DFT results

compound, space group, case, functional, remark, result
VW4Ge3Si7, Cm, "Va_{W}^{0} (site 3 of 4), cell size N_atoms = 30", DFT (LDA), "doubtful: the average over energy may be far from the value at the Fermi level itself, and can even change the other way", D(E) averaged from about 0.4 eV below to about 0.4 eV above EF 0.281 states/eV per atom
Ru2ZnGe, P4/mmm, -, DFT (r2SCAN), -, D(E) averaged from about 0.4 eV below to about 0.4 eV above EF 0.832 states/eV per atom
Ag3Zn3Sn2, Pm, "-0.5% biaxial strain in the (010) plane, indexed on the ordered cell", WC, -, D(E) averaged from about 0.4 eV below to about 0.4 eV above EF 0.295 states/eV per atom
SrCuSb, P63/mmc, -, WC, -, D(E) averaged from about 0.4 eV below to about 0.4 eV above EF 0.116 states/eV per atom
D022 TiAl3, -, "V_{Al}^{0} (site 2 of 2), cell size N_atoms = 36", DFT-PBEsol, -, D(E) averaged from about 0.4 eV below to about 0.4 eV above EF 0.540 states/eV per atom
ordered Zr0.75Ti0.25N, P4/mmm, "Pb_{Zr} (site 1 of 2), +0.75% (001) epitaxial strain, dopant fraction 1/12", DFT-PBE, -, D(E) averaged from about 0.4 eV below to about 0.4 eV above EF 0.389 states/eV per atom
WCrB8, C2/m, "V_{B}^{0} (site 3 of 4), cell size N_atoms = 30", DFT-PBEsol, -, D(E) averaged from about 0.4 eV below to about 0.4 eV above EF 0.253 states/eV per atom
TiNb2TaC4, P2/m, -, r2SCAN+D3(BJ)+SOC, -, D(E) averaged from about 0.4 eV below to about 0.4 eV above EF 0.324 states/eV per atom
Al4HfZrC5, R3m, "V_{Al}^{0} (site 3 of 4), cell size N_atoms = 33", DFT-PBE, -, D(E) averaged from about 0.4 eV below to about 0.4 eV above EF 0.270 states/eV per atom
AuInO2, R-3m, "V_{O}^{0}, cell size N_atoms = 28", DFT-PBEsol, -, D(E) averaged from about 0.4 eV below to about 0.4 eV above EF 0.025 states/eV per atom
A15 Mo3Ga, Pm-3n, "Zn substituting for Ga, 1 in 8", WC, -, D(E) averaged from about 0.4 eV below to about 0.4 eV above EF 0.435 states/eV per atom
ordered ZrS1.5Se0.5, P3m1, "Se_{S}^{0} (site 3 of 3), cell size N_atoms = 24", DFT (LDA), -, D(E) averaged from about 0.4 eV below to about 0.4 eV above EF 0.271 states/eV per atom
Ti2AlC MAX phase, -, "P_{C}, site fraction 1/8", DFT (LDA), -, D(E) averaged from about 0.4 eV below to about 0.4 eV above EF 0.433 states/eV per atom
ZnGeS3, -, sheet, DFT-PBEsol, -, D(E) averaged from about 0.4 eV below to about 0.4 eV above EF 0.270 states/eV per atom
SnGeSi, P3m1, "B_{Si} (next to 1 Ge and 3 Si), dopant: B, 12.5%", DFT (LDA), -, D(E) averaged from about 0.4 eV below to about 0.4 eV above EF 0.142 states/eV per atom
ordered Si0.375Ge0.625, P1, -, DFT (LDA), -, D(E) averaged from about 0.4 eV below to about 0.4 eV above EF 0.152 states/eV per atom; ΔE_mix vs. Ia-3 Si and Ia-3 Ge 15.89 meV per atom